## tritin tetroxide [P21/c], N atom occupying an O lattice site, at (0.1, 0.2, 0.72) on a 4e lattice site
r2SCAN+rVV10 with HSE06 band edges results
remark: further charges may be stable
no-phonon line energy for electron trapping by the defect in charge state 0: 1.59 eV
relaxation energy for electron capture in charge state 0: 0.61 eV
average vibrational quantum for electron capture by a centre of charge 0: 47 meV
HR factor S, lower limit (e⁻ capture, charge state 0): 13.1
classical barrier for nonradiative electron capture in the 0 charge state: 0.39 eV
peak photon energy emitted if electron capture by the 0 charge state is radiative: 0.98 eV

## cobalt hydroxychloride(1 1 0) surface [C2/m], a half layer of Co termination above H, from the bulk band edges
HSE06 results
conduction band minimum below the vacuum level: 2.82 eV

## Y2MgSe4 [Fd-3m], Ca atom occupying an Y lattice site
r2SCAN+rVV10 with HSE06 band edges results
remark: further charges may be stable
(-/0) thermodynamic transition level above the valence band edge: 0.31 eV
(-/0) thermodynamic transition level below the conduction band edge: 1.86 eV

## SrNb0.75Ge0.25O3 [Pm-3m], randomly substituted solid solution
r2SCAN results
formation energy: -2.92 eV/atom

## h-boron nitride(0001) surface, BN termination above BN, from the bulk band edges
HSE06 results
conduction band minimum below the vacuum level: 1.74 eV
observed: BN (cubic, F-43m): electron affinity -0.3 eV

## Y2FeIr4Ge3 [P-4m2], neutral Ge vacancy, site 1b at 0.5 0.5 0, Ge-rich
r2SCAN results
defect formation energy: 2.17 eV

## La3V2N6 [I4/mmm], dilute Si solute
r2SCAN results
remark: it replaces V; with a chemical potential of -2.29 eV for the replaced atom
ΔH_sol (elemental solute reference): -1.00 eV

## ordered Cd0.25Zn0.75Se [P-43m], Li atom occupying a Zn lattice site
r2SCAN with HSE06 band edges results
remark: further charges may be stable
number of singly occupied orbitals in the 0 charge state: 1
number of singly occupied orbitals in the -1 charge state: 0.00